First-principles data

1. surface reaction CH3C(O)O(ads) + O(ads) → CH2C(O)O(ads) + OH(ads) on Ru(0001): rev-vdW-DF2 (remark: the barrier may be too low, as DFT didn't follow the whole path) TS C···H distance (bond cleavage) 2.79 Å, H···O distance in the TS geometry (bond making) 0.98 Å, imaginary frequency of the transition state (magnitude, rigid slab) 24 cm⁻¹, net adsorbate charge at the transition state from Bader analysis -1.40 e, ΔE_ZPE‡ for the forward reaction -0.09 eV